Task: estimate the PET-OMat-S (machine-learned potential) result for tetragonal WSi2.
Answer: lowest Γ-point phonon frequency excluding acoustic modes (imaginary reported as negative) 254.3 cm⁻¹

Q: What does DFT (PBE) give for tetragonal SrWO4 (at 4 GPa)?
A: The lowest Γ-point phonon frequency excluding acoustic modes (imaginary reported as negative) is 72.68 cm⁻¹.

Q: What does rev-vdW-DF2 give for In2AlSb3 (I-4m2)?
A: The lowest Γ-point phonon frequency excluding acoustic modes (imaginary reported as negative) is 40.77 cm⁻¹.

Q: What does MACE-MPA-0 (machine-learned potential) give for AuIn (P4/mmm) (+3% uniaxial strain along [001])?
A: The lowest Γ-point phonon frequency excluding acoustic modes (imaginary reported as negative) is 53.72 cm⁻¹.

Task: estimate the rigid-ion Morse (force field) result for ordered Sn0.5Ge0.5O2 (Cmmm) (+3% uniaxial strain along [100]).
Answer: lowest Γ-point phonon frequency excluding acoustic modes (imaginary reported as negative) 181.2 cm⁻¹

Task: estimate the PET-OMat-S (machine-learned potential) result for W2CoNi (P4/mmm) (remark: not the ground state).
Answer: lowest Γ-point phonon frequency excluding acoustic modes (imaginary reported as negative) 97.67 cm⁻¹

Q: What does PET-OMat-S (machine-learned potential) give for a sheet of TaS2 (+2% biaxial strain in its plane)?
A: The lowest Γ-point phonon frequency excluding acoustic modes (imaginary reported as negative) is 210.1 cm⁻¹.

Task: estimate the DFT (PBE) result for LiAgClBr (P4/mmm) (+2.4% biaxial strain in the (100) plane, other dimensions held) (remark: doubtful).
Answer: lowest Γ-point phonon frequency excluding acoustic modes (imaginary reported as negative) -160.7 cm⁻¹